Simulation summary

With PBEsol, we obtain for the band of the O-H stretch of weakly hydrogen-bonded OH bonded to Si (the higher in wavenumber of 2 such; 2 modes per cell) at the reacting site before the step O-SiMe3* + AlCl3 → O-AlCl2* + SiMe3Cl (earlier: SiMe3(NMe2) binds at O-H and loses NMe2 as HNMe2) on OH-terminated α-cristobalite SiO2(101) with 4.9 single Si-OH groups per nm² (1.6 nm² cell) (remark: not checked against measurements) an out-of-plane IR intensity per cell of 0.5 km/mol. With PBEsol, we obtain for the band of the torsion of CH3 bonded to three Ru (2 modes per cell) at the reacting site before the step AlMe2* → AlMe* + Me* (earlier: AlMe3 monomer dissociates at its bond to Me) on clean (0001) surface of ruthenium (1.0 nm² cell) (remark: not checked against measurements; one Me had left the Al atom beforehand, which the equation doesn't show; other bonds also changed, which the equation doesn't show) an out-of-plane IR intensity per cell of 0.0 km/mol. With PBEsol, we obtain for the band of the torsion of CH3 bonded to three Mo (one mode per cell) at the reacting site after the step GaMe3 → GaMe2* + Me* on bare Mo(110) (1.1 nm² cell) (remark: not checked against measurements; the product may have lower forms) an out-of-plane IR intensity per cell of 0.0 km/mol. Calculations on the band of the wag of PH2 bonded to Si (one mode per cell) at the reacting site after the step PH3(g) → PH2* + H* (at an adatom and the nearest rest atom (bare Si and bare Si)) on clean Si(111)-2×2 with adatoms (1.5 nm² cell) with r2SCAN+rVV10 (remark: not checked against measurements; the product may have lower forms) yield an out-of-plane IR intensity per cell of 0.0 km/mol. With PBEsol, we obtain for the band of the Si-N stretch of NH2 bonded to Si (mixed with the motion of the slab's own bonds; rock of NH2 bonded to Si; 5 modes per cell) at the reacting site after the step N-H* + HfI4 → N-HfI3* + HI on β-Si3N4(0001) with NH2 and NH coverages of 6.0 and 6.0 nm⁻² (1.5 nm² cell) (remark: not checked against measurements; the product may have lower forms; rough, from few k-points) an infrared band strength per cell, summed over the two in-plane axes of 430 km/mol.